Sr2HgGe (space group Fm-3m), (110) surface, 8.2 Å film by HSEsol+SOC -> E_vac − E_F 3.09 eV
NiCu3Al (space group R3m), (11-20) surface, 9.1 Å film by MS1 (remark: doubtful) -> E_vac − E_F 4.29 eV
ordered IrIn0.2Ga0.8(1 0 1) slab (space group P4/mmm), 11.8 Å slab by PBEsol -> E_vac − E_F 4.37 eV
Ni3Ge2(0001) slab (space group R-3m), 18.3 Å slab by TASK -> E_vac − E_F 4.50 eV
Sc4Pd2Al(0001) slab (space group R-3m), 14.7 Å slab by r2SCAN -> E_vac − E_F 2.71 eV
VFeGa, (110) surface slab, around 10 Å in thickness by vdW-DF2 -> E_vac − E_F 4.86 eV
Sc2AlSi2(1 0 0) slab (space group P4/mbm), 19.6 Å slab by r2SCAN+rVV10 -> E_vac − E_F 3.64 eV
SrCuRhSb2(1 0 0) slab (space group P4/nmm), 6.8 Å slab by r2SCAN -> E_vac − E_F 3.91 eV
La2PtPd2 (space group Immm), (010) surface, 13.3 Å film by r2SCAN+SOC -> E_vac − E_F 3.45 eV
UMn4P2 (space group P42/mnm), (001) surface, 5.4 Å film by PBEsol (remark: doubtful) -> E_vac − E_F 3.81 eV
Sc3RhNi2Sn3, (10-10) surface slab, thickness ≈ 13 Å, indices referred to the ordered cell, Y substituted for the outermost Sc by HSE06 -> E_vac − E_F 3.31 eV
HfPdAs(10-10) slab (space group P-62m), 5.7 Å slab by PBEsol -> E_vac − E_F 3.81 eV
YNi2SiP(1 0 0) slab (space group I4mm), 5.8 Å slab by r2SCAN -> E_vac − E_F 4.18 eV
Sc4FeBi(0 0 1) slab (space group C2/c), 5.2 Å slab by mBEEF -> E_vac − E_F 3.21 eV
MgLa2Y(1 0 0) slab (space group C2/m), 5.2 Å slab by PBEsol -> E_vac − E_F 3.13 eV
NbAu4(0001) slab (space group R-3m), 11.9 Å slab by BEEF-vdW -> E_vac − E_F 5.14 eV
TaMnFeSn (space group F-43m), (110) surface, 8.6 Å film by r2SCAN+rVV10 -> E_vac − E_F 4.62 eV
BaCuSn(1 0 0) slab (space group P4/nmm), 4.7 Å slab by r2SCAN -> E_vac − E_F 2.57 eV
SrGa5(11-20) slab (space group P6/mmm), 4.6 Å slab by r2SCAN -> E_vac − E_F 3.83 eV
Hf2Au2In (space group P42/mnm), (101) surface, 10.2 Å film by PBEsol -> E_vac − E_F 4.03 eV
tin telluride (SnTe) (space group P63/mmc), (10-10) slab, 11.2 Å slab by mBEEF -> E_vac − E_F 4.54 eV; vs measured: SnTe (cubic, Fm-3m): work function 5.4 eV (298 K)
Nb2Au3 (space group I4/mmm), (110) surface, 8.1 Å film by HSEsol -> E_vac − E_F 4.50 eV
SrMnSi(1 0 0) slab (space group P4/nmm), 3.9 Å slab by PBEsol+SOC -> E_vac − E_F 3.50 eV
CrNiN2(1 1 0) slab (space group I-42d), 9.1 Å slab by r2SCAN (remark: doubtful) -> E_vac − E_F 5.24 eV
Hf6MnZn5 (space group Immm), (001) surface, 13.7 Å film by r2SCAN -> E_vac − E_F 4.42 eV
PtAs(10-10) slab (space group P63/mmc), 13.4 Å slab by EV93 -> E_vac − E_F 4.34 eV
NiAuSnSb, (11-20) surface slab, thickness: approx. 10 Å, indexing: ordered cell by HSEsol -> E_vac − E_F 4.71 eV
V3Mo2(11-20) slab (space group R-3m), 4.2 Å slab by MS-B86bl -> E_vac − E_F 4.40 eV
SrCa2Al(1 1 0) slab (space group P4/mmm), 8.0 Å slab by PBEsol -> E_vac − E_F 2.89 eV
FeCo5(1 1 0) slab (space group P4/mmm), 5.2 Å slab by vdW-DF-C09 -> E_vac − E_F 4.48 eV
GdPdSb, (10-10) film, about 8 Å thick, with Pt for the outermost Pd by HSE06 -> E_vac − E_F 4.40 eV
MgRhZn(0 0 1) slab (space group I4/mmm), 20.4 Å slab by HSE06 -> E_vac − E_F 3.70 eV